Computed values

Within r2SCAN, PbReO3 (Imma) is found to have a V/N of 13 Å³ per atom.

Within r2SCAN, KCo2N2 (I4/mcm) is found to have a V/N of 17 Å³ per atom.

the (111) WMn5Al2 surface (P4/mmm) was studied in r2SCAN, where its work function equals 4.2 eV.

Nb3Mn (Pm-3n) was studied in PBEsol, where its elastic shear modulus equals 50 GPa and its Young's modulus of elasticity equals 136 GPa.

BaSrY2S5 (Pnma) was studied in r2SCAN, where its V/N equals 27 Å³ per atom.

Within r2SCAN, Zn2ZrO4 (Pnnm) is found to have a calculated bandgap of 3.2 eV.

Within r2SCAN, InMo3N5 (P-1) is found to have a V/N of 12 Å³ per atom.

Within r2SCAN+U, TiV2O5 (C2/c) (remark: the magnetic order is undecided) is found to have a net magnetic moment μ of 0.5 Bohr magnetons per atom.

Within a photovoltaic cell's simulation (drift-diffusion, with HSE06's gap and AMSET on r2SCAN's bands), Ga5As3P2 (Imm2) (light: lamp, lifetime: 1, gap: HSE06, bands: semilocal) is found to have a PCE under the lamp of 30.8 %, an open-circuit voltage under lamp illumination of 0.83 V, an I_sc per watt of incident lamp light of 472 mA/W and a fill factor under lamp illumination of 79 %.

Ba4Sb2Te (I-42d) was studied in r2SCAN+rVV10, where its bulk modulus equals 31 GPa.

Within r2SCAN, LaMg2GaO5 (P-1) is found to have a density of 5.16 g cm⁻³ and a cohesive energy of 5.59 eV atom⁻¹.

Within r2SCAN, Ta3BC2 (Cmcm) is found to have a bulk modulus of 317 GPa.

ReRu2OsIr4 (Amm2) was studied in r2SCAN, where its bulk modulus equals 384 GPa.

MnFeRuO6 (P312) was studied in r2SCAN+U, where its energy lowering from the trial's own spin structure to the most stable one found, whether collinear or non-collinear equals 0.0 meV per magnetic atom, its energy lowering due to spin noncollinearity with the structure frozen equals 0.0 meV per magnetic atom, its energy gain of noncollinear order over the lowest collinear state equals 0.0 meV per magnetic atom, its noncoplanar energy gain ΔE vs. the lowest collinear or coplanar spin arrangement equals 0.0 meV per magnetic atom, its energy of the FM state above the lowest magnetic order (collinear or noncollinear) equals 137 meV per magnetic atom and its magnetization allowing for noncollinear spins equals 0.13 T.

Within HSE06, LiBeAl2Sb3 (P63) is found to have a calculated bandgap of 1.3 eV.

Sr3PtTe4 (P4/nmm) was studied in r2SCAN, where its net magnetic moment μ equals 0.0 Bohr magnetons per atom.